Computed values

[BEEF-vdW] PtZn2Si (P63/mmc), on the lattice of PtZn2Al: density of states N(E) averaged over approximately EF ± 0.2 eV = 0.237 states/eV per atom
[r2SCAN meta-GGA] Hf5BN4 (I4/m): formation energy = -1.72 eV/atom
[DFT-LDA] VPd (P4/nmm): density of states N(E) averaged over approximately EF ± 0.4 eV = 1.054 states/eV per atom
[rSCAN] CaRbCsI4 (I4mm): conduction-band effective mass = 0.62 m0
[SevenNet-l3i5 (machine-learned potential)] dizirconium carbide (P-3m1) (remark: without LO-TO splitting): highest optical phonon frequency at Γ = 527 1/cm
[GAM] zinc blende boron arsenide, +3.38% [110]/[001] shear strain: strain-induced change in total energy = 7.769 meV atom⁻¹, shear stress σs = 5.355 GPa
[r2SCAN meta-GGA] AlSrNaH6 (F-43m): unit-cell parameter a = 7.391 angstrom, volumetric mass density = 2.363 g cm⁻³, average nearest-neighbor distance = 1.929 angstrom, minimum first-shell distance around Na = 2.616 angstrom, d_max from Na to its first coordination shell = 2.616 angstrom
[SCAN] tetragonal barium metaplumbate (remark: doubtful: it includes the strain energy of another functional's geometry): formation energy = -1.92 eV/atom